Computed values

[r2SCAN] Sc2CuAu (space group P4/mmm): Sc 3d PDOS per atom integrated over occupied states = 1.9, Sc 3d-band center vs. EF (occupied states) = -2.11 eV, Cu 3d PDOS per atom integrated over occupied states = 9.7, Cu 3d-band center vs. EF (occupied states) = -3.11 eV, Au 5d PDOS per atom integrated over occupied states = 9.5, Au 5d-band center vs. EF (occupied states) = -5.44 eV
[r2SCAN+rVV10] MgCeRbTe3 (space group Cmcm, orthorhombic): ΔEf = -1.4 eV atom⁻¹
[r2SCAN+U+rVV10] CoTl2I4 (space group P2_1/m, monoclinic): NN Co–I separation = 2.60 angstrom, NN Tl–I separation = 3.42 angstrom
[r2SCAN+rVV10] ReCl2F6 (space group Pc, monoclinic): average volume of rhenium atoms by Bader partitioning = 8.9 Å3, average volume of chlorine atoms by Bader partitioning = 28.4 Å3, average volume of fluorine atoms by Bader partitioning = 15.1 Å3
[r2SCAN] TaY2NaO6 (space group R3, rhombohedral): Y 4d PDOS per atom integrated over occupied states = 1.2, barycentre of the filled part of the Y 4d band referenced to the valence band edge Ev = -2.27 eV, Ta 5d PDOS per atom integrated over occupied states = 2.3, barycentre of the filled part of the Ta 5d band referenced to the valence band edge Ev = -3.18 eV, O 2p PDOS per atom integrated over occupied states = 5.0, barycentre of the filled part of the O 2p band referenced to the valence band edge Ev = -1.64 eV
[r2SCAN] Ti5VC6 (space group C2/m): C44 = 206 GPa, C55 = 205 GPa, C66 = 202 GPa, C15 = -4.9 GPa, C25 = 5.8 GPa, C35 = -0.5 GPa
[r2SCAN] Sn3In2Ca3 (space group Cmcm, orthorhombic): average partial charge on calcium by Bader partitioning = 1.36 e, average partial charge on indium by Bader partitioning = -0.41 e, average partial charge on tin by Bader partitioning = -1.08 e
[r2SCAN+rVV10] copper(I) bromide-IV: effective mass of holes in the a–b plane = 1.3 m0, c-axis hole effective mass = 2.1 m0 [observed: CuBr (F-43m): hole mass 1.4 m_e (from emission band temperature shift, exciton-electron collision emission), hole mass 1.4 m_e (weighted average)]
[r2SCAN] Al2NiSc3C (space group Fd-3m, cubic): compression modulus = 122 GPa
[r2SCAN+U] Er2CoS2O14Te2 (space group P-1, triclinic): Er 5d PDOS per atom integrated over occupied states = 1.1, barycentre of the filled part of the Er 5d band referenced to the valence band edge Ev = -4.17 eV, Co 3d PDOS per atom integrated over occupied states = 7.2, barycentre of the filled part of the Co 3d band referenced to the valence band edge Ev = -2.26 eV, Te 5s PDOS per atom integrated over occupied states = 1.3, barycentre of the filled part of the Te 5s band referenced to the valence band edge Ev = -8.32 eV
[r2SCAN] VLiSeS (space group P6_3mc, hexagonal): abs(CQ) for V = 4.39 MHz, highest V NQR frequency = 0.912 MHz, Se-site Vzz = -4.86 ×10²¹ V/m², Se quadrupolar asymmetry parameter ηQ = 0.14, S-site Vzz = -2.36 ×10²¹ V/m², S quadrupolar asymmetry parameter ηQ = 0.13
[r2SCAN] Ru4Hf5Sc (space group P4/mmm, tetragonal): average partial charge on scandium by Bader partitioning = 1.05 e, average partial charge on hafnium by Bader partitioning = 1.12 e, average partial charge on ruthenium by Bader partitioning = -1.66 e
[r2SCAN] Mg2Ga6Ge (space group Immm): mean atomic volume = 18 Å³/atom
[r2SCAN] Ga4Pd3Y (space group P4/mmm, tetragonal): density of states at the Fermi level = 0.46 per eV per atom
[r2SCAN] Ti3CoPt (space group P21/m): N_3d(EF) of Ti in states/(eV·Ti atom) = 0.73, N_3d(EF) of Co in states/(eV·Co atom) = 0.40, N_5d(EF) of Pt in states/(eV·Pt atom) = 0.16
[r2SCAN+rVV10 shifted to the HSE06 gap] Pb3Li2Br8 (space group C2/m, monoclinic): direct optical absorption onset E_onset at 1 μm⁻¹ = 4.05 eV, computed absorption onset relative to the band gap = 0.31 eV, direct optical absorption onset E_onset at 10 μm⁻¹ = 4.50 eV, α_dir(589 nm) = 0.00 per μm, maximum theoretical PV efficiency for a 0.5-micrometer-thick absorber (direct absorption only) = 0.0 %
[r2SCAN] YRhGa2 (space group Cmcm): real dielectric function ε1(633 nm) = -2.2, imaginary part of the dielectric function at 633 nm = 18
[r2SCAN] Ti3CSbN (space group P-3m1, trigonal): average partial charge on titanium by Bader partitioning = 1.59 e, average partial charge on carbon by Bader partitioning = -1.97 e, average partial charge on antimony by Bader partitioning = -0.91 e, average partial charge on nitrogen by Bader partitioning = -1.89 e
[r2SCAN] SnCdCs2 (space group Cmcm, orthorhombic): mh* along a = 0.80 m0, b-axis hole mass mh,b = 2.0 m0, c-axis hole effective mass = 2.3 m0
[r2SCAN+rVV10 shifted to the HSE06 gap] BiInBr6 (space group C2): n(0) = 2.14, optical permittivity ε_opt = 4.57, index of refraction at 589 nm = 2.24, optical anisotropy Δn in the long-wavelength limit = 0.051, birefringence at 589 nm = 0.059, Abbe coefficient = 15
[r2SCAN] Sc5Sb4As (space group I4/mmm): bulk resistivity times mean free path along the axis where the product is largest = 63.1 ×10⁻¹⁶ Ω m²
[r2SCAN] ScFeCoP2 (space group I-4m2): bulk resistivity times mean free path along the axis where the product is largest = 17.5 ×10⁻¹⁶ Ω m²
[r2SCAN+U] VBe3KF9 (space group P-6c2, hexagonal): NN Be–F separation = 1.53 angstrom, NN V–F separation = 2.08 angstrom, NN K–F separation = 2.72 angstrom
[HSE06] Cs2NiRh2Se4 (space group Fmmm): computed smallest valence-to-conduction band separation at the same k-point = 1.57 eV